DFT results

We ran RPBE ΔSCF on r2SCAN+rVV10 geometries on a surface Mo atom (bonded to H and 10 Mo, and to C of the adsorbate; 0.1 Å above the adsorbate-free surface's top heavy atom) beside intact adsorbed Ta(NtBu)(NEt2)3 on clean Mo(110) surface (coverage 0.65 per nm²) (remark: its lab check passed, but had no case like this) and found that its binding energy of the Mo 3d5/2 photoemission line (zero at the Fermi level, calibrated using one measured line) is 227.70 eV and its Mo 3d5/2 CLS relative to the substrate component is -0.20 eV.